LiYSb2 (P4/nmm, tetragonal) by PBEsol -> electrical resistivity at 300 K 25.7 uOhm cm
breithauptite (NiSb) (P6_3/mmc, hexagonal) by r2SCAN -> electrical resistivity at 300 K 8.3 uOhm cm
La3AlCl3 (Pm-3m, cubic) by r2SCAN -> electrical resistivity at 300 K 30.1 uOhm cm
NiAs-type PtBi by PBEsol -> electrical resistivity at 300 K 11.1 uOhm cm
Mg3Sb (Pm-3m, cubic) by r2SCAN -> electrical resistivity at 300 K 8.7 uOhm cm
ZrZnGaAl (Pmmm, orthorhombic) by r2SCAN -> electrical resistivity at 300 K 7.1 uOhm cm
LiN (Immm) by PBEsol -> electrical resistivity at 300 K 21.6 uOhm cm
KZn2Sb2 (I4/mmm, tetragonal) by PBEsol -> electrical resistivity at 300 K 39.7 uOhm cm
LaPt (Cmcm, orthorhombic) by r2SCAN -> electrical resistivity at 300 K 18.2 uOhm cm
PtTe (R-3m) by r2SCAN -> electrical resistivity at 300 K 13.2 uOhm cm
Ta2MoRe (Fm-3m, cubic) by r2SCAN -> electrical resistivity at 300 K 4.5 uOhm cm
LuScAs2 (R-3m, rhombohedral) by PBEsol -> electrical resistivity at 300 K 15.2 uOhm cm
LaMg2Ga2 (I4/mmm) by r2SCAN -> electrical resistivity at 300 K 23.0 uOhm cm
Heusler Rh2CuSn by r2SCAN -> electrical resistivity at 300 K 4.8 uOhm cm
LaPdCd2 (Cmcm, orthorhombic) by PBEsol -> electrical resistivity at 300 K 28.8 uOhm cm
Li2NiAl3 (P-3m1) by PBEsol -> electrical resistivity at 300 K 8.2 uOhm cm